Computed values

Ir3RhAl4 (I4/mmm) | DFT (r2SCAN) | unit-cell edge length a 4.228 angstrom | lattice constant c 11.96 angstrom
strontium hafnate (Cmcm, orthorhombic), Cd substitutional on Sr (CdSr) (8-fold site), substituted fraction x = 1/8 | DFT (PBEsol) | unit-cell edge length a 8.044 angstrom | lattice parameter b 8.159 angstrom | lattice constant c 8.165 angstrom
Ag5Al7 (Pm, monoclinic) | DFT (r2SCAN) | unit-cell edge length a 5.677 angstrom | lattice parameter b 3.951 angstrom | lattice constant c 9.222 angstrom
Rb2RhF6 (P-3m1) | DFT (r2SCAN) | unit-cell edge length a 5.914 angstrom | lattice constant c 4.780 angstrom [measured: a = 5.9, c = 4.8 Å (trigonal)]
Ag2ZnSiO4 (I-4, tetragonal), Ga substitutional on Si (GaSi), substituted fraction x = 1/4 | DFT (r2SCAN) | unit-cell edge length a 5.009 angstrom | lattice constant c 8.364 angstrom | doped-site bond distance d_avg, averaged over the 4 nearest neighbours 1.840 angstrom | relative change in volume per atom 1.336 %
Fe4Al3Ge (P4/mmm, tetragonal), Ga substitutional on Al (GaAl) (site 2 of 2), substituted fraction x = 1/12 | DFT (PBEsol) | unit-cell edge length a 2.845 angstrom | lattice constant c 11.34 angstrom | doped-site bond distance d_avg, averaged over the 8 nearest neighbours 2.470 angstrom | relative change in volume per atom 0.051 %
ScZr2PdCu2Al3 (Amm2, orthorhombic), Cd substitutional on Pd (CdPd), substituted fraction x = 1/4 | DFT (r2SCAN) | unit-cell edge length a 4.071 angstrom | lattice parameter b 11.41 angstrom | lattice constant c 6.634 angstrom | doped-site bond distance d_avg, averaged over the 9 nearest neighbours 2.761 angstrom | relative change in volume per atom 1.118 %
paramontroseite vanadium dioxide, Fe substitutional on vanadium (Fe_V), substituted fraction x = 1/8 | DFT (r2SCAN) | unit-cell edge length a 9.238 angstrom | lattice parameter b 2.875 angstrom | lattice constant c 4.814 angstrom | doped-site bond distance d_avg, averaged over the 6 nearest neighbours 1.984 angstrom | relative change in volume per atom 0.984 %
Hf4Co7Ge6 (Im-3m, cubic), In substitutional on Hf (InHf), substituted fraction x = 1/8 | DFT (r2SCAN) | unit-cell edge length a 7.791 angstrom | doped-site bond distance d_avg, averaged over the 12 nearest neighbours 2.787 angstrom | relative change in volume per atom 0.441 %
ordered Zr0.5Ti0.5Ge2 (F222, orthorhombic) | DFT (r2SCAN) | unit-cell edge length a 5.150 angstrom | lattice parameter b 8.820 angstrom | lattice constant c 8.986 angstrom | mass per unit volume 6.990 g/cm^3 | average distance from each atom to its closest neighbor 2.684 angstrom | average bond length from Zr to its 10 closest atoms 2.855 angstrom
CsNaHgF6 (P312, trigonal) | DFT (PBEsol) | unit-cell edge length a 5.902 angstrom | lattice constant c 6.229 angstrom | mass per unit volume 4.157 g/cm^3 | average distance from each atom to its closest neighbor 2.203 angstrom | closest atom–atom distance 2.081 angstrom
Sc3Ru2Pt (P4/mmm, tetragonal) | DFT (r2SCAN) | unit-cell edge length a 3.232 angstrom | lattice constant c 9.579 angstrom | mass per unit volume 8.832 g/cm^3 | average distance from each atom to its closest neighbor 2.761 angstrom | closest atom–atom distance 2.733 angstrom
Ti2AlN (R3m, rhombohedral), Nb substitutional on Ti (NbTi) (site 2 of 2), substituted fraction x = 1/14 | DFT (r2SCAN) | unit-cell edge length a 2.970 angstrom | lattice constant c 20.64 angstrom | doped-site bond distance d_avg, averaged over the 3 nearest neighbours 2.167 angstrom | relative change in volume per atom 0.503 %
HfPdCu, film, in (110) orientation,, approximately 7 Å thick | DFT (PBEsol) | unit-cell edge length a 4.726 angstrom | lattice parameter b 8.373 angstrom | average distance from each atom to its closest neighbor 2.661 angstrom | thickness between the outermost atoms 4.739 angstrom
lanthanum yttrium oxide (P3m1, trigonal) | DFT (r2SCAN) | unit-cell edge length a 3.801 angstrom | lattice constant c 5.991 angstrom
Ga4Al3As6Sb (R3m) | DFT (r2SCAN) | unit-cell edge length a 4.059 angstrom | lattice constant c 69.65 angstrom